Calculated properties

* ordered Mg₀.₂₅Zn₀.₇₅Se [P-43m], magnesium-site sodium, ordered alloy: DD-RSH-CAM (remark: not converged with the cell's size; a lower state may be missing; a charge may not be stable; this method missed its lab check on levels) no-phonon line energy for electron trapping by the defect in charge state 0 2.81 eV, relaxation energy for electron capture in charge state 0 0.48 eV, mean phonon energy ħω for electron capture at q = 0 22 meV, lower bound on the Huang–Rhys factor S for electron capture in charge state 0 22.4, classical energy barrier to non-radiative electron capture by the defect in charge state 0 2.79 eV, PL band maximum ħω_max for radiative capture of a CBM electron in charge state 0 2.33 eV
* sellaite (MgF₂), interstitial silver: r2SCAN with HSE06 band edges (remark: a lower state may be missing; an unsure finite-size correction; the guest may have taken a host atom's site) no-phonon line energy for electron trapping by the defect in charge state +2 7.16 eV, relaxation energy for electron capture in charge state +2 1.87 eV, mean phonon energy ħω for electron capture at q = +2 58 meV, lower bound on the Huang–Rhys factor S for electron capture in charge state +2 32.2, classical energy barrier to non-radiative electron capture by the defect in charge state +2 3.76 eV, PL FWHM (300 K, electron capture, initial charge +2) 0.86 eV